PBEsol run on FePd6Cu (space group P4/mmm) finished: cell volume per atom = 13.9 A^3/atom